Computed values

1. Pb4MgSeS4 in I4/m: WC (remark: doubtful: it includes the strain energy of another functional's geometry) energy of mixing from Pb4MgS5 and Pb4MgSe5 in the I4 structure 3.262 meV/atom
2. MgPb4Se4S in I4: WC (remark: doubtful: it includes the strain energy of another functional's geometry) energy of mixing from Pb4MgS5 and Pb4MgSe5 in the I4 structure -1.964 meV/atom